Calculated properties

| Crystal | Case | Method | Remark | log k (base 10, s⁻¹), 300 °C | log k (base 10, s⁻¹), 400 °C | log k (base 10, s⁻¹), 500 °C |
|---|---|---|---|---|---|---|
| unpassivated, adsorbate-free Ge(001) surface, 2×1 | reaction Bi (second layer) + Ge (top layer) → Bi (top layer) + Ge (second layer) (direct exchange between the top two layers; the two bonded atoms swap places directly, with no adatom or vacancy to help), 2.56 nm² cell | transition-state theory on HSE06-D3(BJ)//r2SCAN+rVV10 | not checked against measurements; its electronic state is in doubt; may be too high, as neighbouring dimers tilt alike at a saddle | 4.6 | 5.8 | 6.8 |